Calculated properties

- Tl11CuPa4F32 (Pm), (110) surface: r²SCAN surface energy 0.2 J/m2